ordered In₀.₅Al₀.₅P in P4̄m2, antimony on the aluminum site; DD-RSH-CAM; closest antimony–phosphorus distance, charge state -1 2.58 Å; off-centre displacement of the Sb atom at charge -1 0.66 Å
near-interface Zn_Al in an a-Al₂O₃/a-InGa₃Zn₂O₈ stack, 1.3 Å into the amorphous Al2O3 from interface 2, at a site bonded to 4 O, Fermi level at the VBM of amorphous InGa3Zn2O8, against hcp Zn and fcc Al; HSE06 hybrid DFT (remark: one site in one model; a charge may be bound only by the small cell; a hybrid's energy for a metal is a doubtful reference; not checked against measurements); formation energy of the 0 charge state 6.14 eV
TiAl (titanium aluminide) in P4/mmm, V_Ti–He complex, He next to 4 Ti and 8 Al, including the vacancy's formation, He taken from He gas, removed Ti referred to the pure element; r2SCAN+rVV10 on rescaled r2SCAN geometries (remark: not checked against measurements; run without spin, though r2SCAN would give the crystal moments); solution energy without ZPE correction 3.22 eV; ΔE_sol (with r2SCAN ZPE correction) 3.29 eV
MoP in P-6m2, free-standing 1.12 nm thick (10-10) film, 8 atomic layers, unlike faces with the top one P-terminated, with 9.7 O atoms/nm² adsorbed in an ordered layer on the top face, 300 K, current along [0001]; PBEsol + non-self-consistent spin-orbit coupling on rescaled r2SCAN geometries (remark: not checked against measurements); ballistic Landauer conductance per unit width at μ − EF = -0.2 eV 7.91 G₀/nm; ballistic Landauer conductance per unit width at μ − EF = -0.1 eV 7.48 G₀/nm; ballistic Landauer conductance per unit width at μ − EF = +0.1 eV 7.26 G₀/nm; ballistic Landauer conductance per unit width at μ − EF = +0.2 eV 6.92 G₀/nm
activated complex through which MoO₂F₂ and TiCl₄ exchange ligands in the gas phase to form MoO₂ClF and TiCl₃F, singlet path, step 2 of 2; ωB97X-D3(BJ); length of the Mo–F bond that is cleaved in the reaction 2.11 Å; Mayer bond order (MBO) of the Mo–F bond cleaved during the reaction 0.30; length of the Ti–Cl bond that is cleaved in the reaction 2.46 Å; Mayer bond order (MBO) of the Ti–Cl bond cleaved during the reaction 0.56; d(Mo–Cl) for the bond formed by the reaction 2.45 Å; bond order (Mayer) of the Mo–Cl bond formed on going from reactants to products 0.61
the first transition state in the aqueous cleavage of the Si-F bond of Si(OH)3-F by water, 2 further explicit waters, in pure water, associative path; at this point: Si-O forms; B3LYP-D4/C-PCM; internuclear distance of the scissile Si–F bond to the leaving group 1.645 Å; absolute value of the imaginary frequency 150 cm-1; Si-O distance (forming bond) 2.257 Å; attack angle relative to the bond to the leaving group 179 °
the gas-phase oxidative addition RuCl2(CO)2 + N2H4 → Ru(NH2)2Cl2(CO)2; r2SCAN-D4//ωB97X-D3(BJ) (remark: the same calculation in ωB97M-V missed its lab check on activation energies; spin-contaminated); singlet TS enthalpy at 298 K with respect to the isolated reactants (step 2 of 2) -1.2 kJ/mol
aqueous reaction Si(OH)F₂-OH + H₂F₃⁻ (Si–O bond scission), 3 further explicit waters, etchant at 1 mol/L, associative path; PBE0-D3(BJ)/SMD//B3LYP-D4 (remark: this method missed its lab check); free energy of activation ΔG_act (25 °C, max. rise from reactants or any prior minimum) 31.2 kJ/mol; base-10 logarithm of the per-bond Eyring rate in s⁻¹ at 25 °C and an etchant concentration of 1 mol L⁻¹ 7.3